DFT results

## hollandite Ir4KO8 (space group No. 87), +2% [001] uniaxial strain, lateral dimensions fixed
PBE results
theoretical bandgap energy: 0.0 eV

## AlInN5Sc3 (space group No. 160)
MACE-MPA-0 (machine-learned potential) results
lowest optical-branch frequency at the BZ center (negative for an imaginary mode): 92.13 cm⁻¹

## Ge3SiSn4 (space group No. 8), +1.5% isotropic strain within the (001) plane
PBEsol results
electronic density of states near the Fermi level (within about 0.2 eV): 0.115 states/eV per atom
strain energy: 3.543 meV/atom
avg. in-plane stress (+ = tension): 1.414 GPa

## 10H-silicon carbide (space group No. 156)
GFN1-xTB (tight binding) results
electron band mass: 0.60 m0
measured: SiC (α, wurtzite, P63mc): electron mass 0.6 m_e